* reactant complex of the gas-phase oxidative addition Ru(tmm)(CO)2 + PH3 → RuH(PH2)(tmm)(CO)2, singlet; tmm: trimethylenemethane: ωB97M-V//ωB97X-D3(BJ) (remark: not checked against measurements) ΔH(298 K) relative to separated reactants -164.3 kJ/mol
* the product complex of the gas-phase ligand exchange MoOCl3 + Al(N(CH3)2)3 → MoO(N(CH3)2)Cl2 + Al(N(CH3)2)2Cl, doublet: PW6B95-D3(BJ)//ωB97X-D3(BJ) (remark: not checked against measurements) ΔH(298 K) relative to separated reactants -275.3 kJ/mol
* product complex of the gas-phase reaction Mo(N(CH3)2)4 + cyclo[NHSiH2NHSiH2] → Mo(cyclo[NSiH2NHSiH2])(N(CH3)2)3 + HN(CH3)2, singlet; second reactant: a molecular model of a silazane ring of two Si; surface modeled: silicon nitride: PBE0-D3(BJ)//ωB97X-D3(BJ) (remark: not checked against measurements; a structure keeps a stray imaginary mode) ΔH(298 K) relative to separated reactants -45.5 kJ/mol
* intermediate of the gas-phase ligand exchange TaCp(CO)4 + AlH3 → TaH(CO)4 + AlH2Cp, singlet state, old and new bonds both present: ωB97M-V//ωB97X-D3(BJ) (remark: not checked against measurements) ΔH(298 K) relative to separated reactants 39.6 kJ/mol
* the reactant complex of the gas-phase abstraction Pt(CH3)2(CO)2 + Cl → Pt(CH2)(CH3)(CO)2 + HCl, doublet: ωB97M-V//ωB97X-D3(BJ) (remark: not checked against measurements) ΔH(298 K) relative to separated reactants -104.4 kJ/mol
* reactant complex of the gas-phase protolysis Ir(Me-amd)(CO)2 + HI → IrI(CO)2 + HMe-amd, singlet; HMe-amd: N,N'-dimethylacetamidine, Me-amd: N,N'-dimethylacetamidinate: PBE0-D3(BJ)//ωB97X-D3(BJ) (remark: not checked against measurements) ΔH(298 K) relative to separated reactants -54.6 kJ/mol
* the reactant complex of the gas-phase oxidative addition Mo(CO)5 + HBr → MoHBr(CO)5, singlet: ωB97M-V//ωB97X-D3(BJ) (remark: not checked against measurements) ΔH(298 K) relative to separated reactants -59.4 kJ/mol
* reactant complex of the gas-phase ligand exchange AlH(CH3)2 + Si(CH3)3(N(CH3)2) → AlH(N(CH3)2)(CH3) + Si(CH3)4, S = 0: ωB97M-V//ωB97X-D3(BJ) (remark: not checked against measurements) ΔH(298 K) relative to separated reactants -110.8 kJ/mol